Simulation summary

trigonal ordered Hg0.25Cd0.75S0.75Se0.25 (space group #156) / SevenNet-0 (machine-learned potential) / shear modulus (Hill average) 13.24 GPa / Young's modulus (Hill average) 36.39 GPa / elastic constant C11 66.21 GPa / elastic constant C12 41.55 GPa / elastic constant C13 34.88 GPa / elastic constant C33 79.35 GPa